First-principles data

monoclinic Ba5Bi2O2 [C2/m], (010) surface, 11.1 Å film / HSE06 / electron affinity 2.03 eV
BiSeBr, As on the Se site (AsSe) in a sheet, 1 in 12 / PBEsol (remark: doubtful) / electron affinity 5.83 eV
triclinic CuV2F12 [P-1], two-dimensional structure, 2 layers / HSE06+D3(BJ) / electron affinity 6.59 eV
orthorhombic SrPtO3 [Cmcm], (110) surface, 6.1 Å film / HSE06 / electron affinity 3.88 eV
rhombohedral Rb4SeTe [R-3m], (11-20) surface, 11.6 Å film / HSE06 / electron affinity 1.60 eV
ZrSnS3Se [Pmn21], sheet, 1 layer / LDA (remark: doubtful) / electron affinity 6.41 eV
rocksalt LiI, (110) surface, 8.4 Å film / LDA / electron affinity 2.53 eV [experimental value: LiI (Fm-3m): electron affinity = 1.4 eV]
trigonal Rb2LiCrI6 [P-3m1], (10-10) surface, 13.6 Å film / HISS / electron affinity 3.86 eV
triclinic HgTl4S2 [P-1], (100) surface, 11.6 Å film / vdW-DF-C09 / electron affinity 3.21 eV
GaAl3P2Sb2 [Cm], (010) surface, 6.2 Å film / TM / electron affinity 4.95 eV
Fr4RbBr5 [Immm], (100) surface, 10.2 Å film / HSE06 / electron affinity 1.47 eV
Cu2SnBr6, neutral antisite Sn on the Cu sublattice (SnCu) in a sheet, 36-atom cell / HISS / electron affinity 5.44 eV
monoclinic Pb2SeTe [C2/m], (010) surface, 17.8 Å film / PBEsol / electron affinity 4.10 eV
rhombohedral SiSbTe3 [R-3], two-dimensional structure, 2 layers / optPBE-vdW / electron affinity 4.29 eV
monoclinic AsSeCl [P21/m], two-dimensional structure, 1 layer / PBEsol+D3(BJ) / electron affinity 4.50 eV
CdHgTe2 [I-42d], (110) surface, 6.9 Å film / HISS / electron affinity 3.69 eV
trigonal ThCu2P2 [P-3m1], (11-20) surface, 4.0 Å film / HSE12s / electron affinity 2.72 eV
monoclinic PoHgSe2 [C2/m], two-dimensional structure, 1 layer / rVV10 / electron affinity 4.06 eV
SrHOCl [P63mc], (11-20) surface, 10.3 Å film / AM05 / electron affinity 0.80 eV
orthorhombic HfTiSe4 [Imma], (110) surface, 10.3 Å film / GAM / electron affinity 5.07 eV
hexagonal Ba2Ag2AsSb [P-6m2], (11-20) surface, 7.0 Å film / HSE06 / electron affinity 3.34 eV
orthorhombic In2SeS [Pmn21], (110) surface, 11.4 Å film / r2SCAN+D4 / electron affinity 4.74 eV
BeGeN2, (110) film, about 7 Å thick (on the ordered crystal's own axes), with Cd for the outermost Be / r²SCAN / electron affinity 3.45 eV
orthorhombic GaAl4PSb4 [Imm2], (100) surface, 6.4 Å film / PBEsol / electron affinity 5.01 eV